transition-state theory on HSE06-D3(BJ)//r²SCAN+rVV10 with a ωB97M-V cluster correction predicts that the reaction O-InMe2* + glycol → O-InMe(OCH2CH2OH)* + CH4 (co-reactant's ligand exchange; following O-H* + InMe3 → O-InMe2* + CH4; the grafted In is bonded to one O and one OH of the surface) on α-cristobalite SiO2(101) surface with 4.9 single silanol groups/nm² (cell area 1.63 nm²) (remark: r2SCAN+rVV10 missed its lab check on barriers) has a log10(k/s⁻¹) from the adsorbed state at 100 °C of -3.8, a log10(k/s⁻¹) from the adsorbed state at 200 °C of -0.4, a log10(k/s⁻¹) from the adsorbed state at 300 °C of 1.8 and a log10(k/s⁻¹) from the adsorbed state at 400 °C of 3.3.